According to PET-OMat-S (machine-learned potential), Sb$_2$AsTe (R$\bar{3}$m) has a shear modulus (Hill average) of 16.03 GPa, a Young's modulus (Hill average) of 44.44 GPa, an elastic constant C11 of 90.89 GPa, an elastic constant C12 of 57.84 GPa, an elastic constant C13 of 58.04 GPa and an elastic constant C33 of 66.48 GPa.